r2SCAN run on Ba4Cu7Sc2AlO6 (I4/mmm, tetragonal) finished: average volume per atom = 16.7 Å³ per atom
r2SCAN run on MgB16N16 (R3m, rhombohedral) finished: average volume per atom = 6.1 Å³ per atom
r2SCAN+rVV10 run on ordered SbTe0.5Se2.5 (Cmcm, orthorhombic) finished: average volume per atom = 31.7 Å³ per atom
r2SCAN run on HfGe2O6 (Pbcn, orthorhombic) finished: average volume per atom = 9.9 Å³ per atom